DFT results

According to r²SCAN+rVV10//rev-vdW-DF2, an adlayer of Al(CH3) on Rh(111) (1.01 nm² cell) (remark: not checked against measurements; the slab's lower magnetic state isn't used) has a mean formation energy per adsorbate (1.0 per nm², against Al(s), CH4(g) and H2(g)) of -1.39 eV, a mean formation energy per adsorbate (4.0 per nm², against Al(s), CH4(g) and H2(g)) of -1.56 eV, a mean formation energy per adsorbate (6.0 per nm², against Al(s), CH4(g) and H2(g)) of -1.59 eV, a mean formation energy per adsorbate (7.0 per nm², against Al(s), CH4(g) and H2(g)) of -1.59 eV, a mean formation energy per adsorbate (7.9 per nm², against Al(s), CH4(g) and H2(g)) of -1.55 eV and a mean formation energy per adsorbate (8.9 per nm², against Al(s), CH4(g) and H2(g)) of -1.46 eV.

According to rev-vdW-DF2, an atomic F adlayer on the Si/Ti-terminated C54-TiSi$_2$(131) surface (a < b < c) (1.11 nm² cell) (remark: not checked against measurements; the surface itself rearranges; at best metastable in rev-vdW-DF2; may be far too high, as forms that rebuild the surface were set aside) has a mean formation energy per adsorbate (18.1 per nm², against F2(g)) of -3.58 eV.

At the r²SCAN+rVV10//rev-vdW-DF2 level, an adsorbed (CH$_3$)$_3$CN layer on Mo–N-terminated β-phase Mo$_2$N(001) (1.08 nm² cell) (remark: not checked against measurements) shows a mean formation energy per adsorbate (0.9 per nm², against CH4(g), NH3(g) and H2(g)) of 1.72 eV, a mean formation energy per adsorbate (1.9 per nm², against CH4(g), NH3(g) and H2(g)) of 1.74 eV, a mean formation energy per adsorbate (2.8 per nm², against CH4(g), NH3(g) and H2(g)) of 2.04 eV and a mean formation energy per adsorbate (3.7 per nm², against CH4(g), NH3(g) and H2(g)) of 2.10 eV.

According to rev-vdW-DF2, pentane-2,4-dionate on the Mo(110) surface (1.75 nm² cell, acac: acetylacetonate) (remark: not checked against measurements) has a mean formation energy per adsorbate (0.6 per nm², against CH4(g), H2O(g) and H2(g)) of 2.17 eV, a mean formation energy per adsorbate (1.1 per nm², against CH4(g), H2O(g) and H2(g)) of 2.13 eV, a mean formation energy per adsorbate (1.7 per nm², against CH4(g), H2O(g) and H2(g)) of 2.14 eV, a mean formation energy per adsorbate (2.3 per nm², against CH4(g), H2O(g) and H2(g)) of 2.20 eV and a mean formation energy per adsorbate (2.9 per nm², against CH4(g), H2O(g) and H2(g)) of 2.30 eV.

According to optB88-vdW//rev-vdW-DF2, hydrogen adatom layer on the silicon-terminated (112) surface of the tetragonal polymorph of MoSi$_2$ (1.24 nm² cell) (remark: not checked against measurements; the surface itself rearranges) has a mean formation energy per adsorbate (14.5 per nm², against H2(g)) of -0.18 eV, a mean formation energy per adsorbate (16.9 per nm², against H2(g)) of -0.13 eV and a mean formation energy per adsorbate (19.4 per nm², against H2(g)) of -0.10 eV.

At the RPBE//rev-vdW-DF2 level, CN(ads) on Ru(10$\bar{1}$5) (1.35 nm² cell) (remark: the surface itself rearranges) shows a mean formation energy per adsorbate (11.8 per nm², against CH4(g), NH3(g) and H2(g)) of 2.86 eV, a mean formation energy per adsorbate (14.8 per nm², against CH4(g), NH3(g) and H2(g)) of 3.22 eV and a mean formation energy per adsorbate (15.5 per nm², against CH4(g), NH3(g) and H2(g)) of 3.26 eV.

According to RPBE//rev-vdW-DF2, Al-terminated Al$_3$Ti(110) with an adlayer of Br atoms (1.4 nm² cell) (remark: not checked against measurements) has a mean formation energy per adsorbate (0.7 per nm², against Br2(g)) of -1.72 eV, a mean formation energy per adsorbate (2.9 per nm², against Br2(g)) of -1.71 eV and a mean formation energy per adsorbate (4.3 per nm², against Br2(g)) of -1.70 eV.

At the r²SCAN+rVV10//rev-vdW-DF2 level, CN(ads) on Co(0001) (0.85 nm² cell) (remark: not checked against measurements; at best metastable in rev-vdW-DF2; its magnetic state may differ from rev-vdW-DF2's) shows a mean formation energy per adsorbate (10.6 per nm², against CH4(g), NH3(g) and H2(g)) of 3.07 eV and a mean formation energy per adsorbate (11.8 per nm², against CH4(g), NH3(g) and H2(g)) of 3.27 eV.

At the optB88-vdW//rev-vdW-DF2 level, CHC overlayer on Al$_3$Sc(111) with both Al and Sc exposed (1.16 nm² cell) (remark: not checked against measurements; the surface itself rearranges; may be far too high, as forms that rebuild the surface were set aside) shows a mean formation energy per adsorbate (10.3 per nm², against CH4(g) and H2(g)) of 3.50 eV.

According to RPBE//rev-vdW-DF2, N(CH$_3$)$_2$ adsorbed on Ni-terminated δ-Ni$_2$Si(100) (axes b < a < c) (1.05 nm² cell) (remark: not checked against measurements) has a mean formation energy per adsorbate (1.0 per nm², against CH4(g), NH3(g) and H2(g)) of 2.21 eV, a mean formation energy per adsorbate (1.9 per nm², against CH4(g), NH3(g) and H2(g)) of 2.22 eV, a mean formation energy per adsorbate (2.9 per nm², against CH4(g), NH3(g) and H2(g)) of 2.37 eV, a mean formation energy per adsorbate (3.8 per nm², against CH4(g), NH3(g) and H2(g)) of 2.45 eV, a mean formation energy per adsorbate (4.8 per nm², against CH4(g), NH3(g) and H2(g)) of 2.70 eV and a mean formation energy per adsorbate (5.7 per nm², against CH4(g), NH3(g) and H2(g)) of 3.05 eV.

According to optB88-vdW//rev-vdW-DF2, (CH$_3$)$_3$CN adlayer on Si-terminated Mo$_3$Si(110) (1.35 nm² cell) (remark: not checked against measurements; the surface itself rearranges; a forced packing, past saturation) has a mean formation energy per adsorbate (4.4 per nm², against CH4(g), NH3(g) and H2(g)) of 2.84 eV and a mean formation energy per adsorbate (5.2 per nm², against CH4(g), NH3(g) and H2(g)) of 3.55 eV.

At the optB88-vdW//rev-vdW-DF2 level, an adlayer of NiCp on Ni/Si-terminated NiSi(111) (1.54 nm² cell) (remark: not checked against measurements; a forced packing, past saturation) shows a mean formation energy per adsorbate (5.2 per nm², against Ni(s), CH4(g) and H2(g)) of 5.41 eV.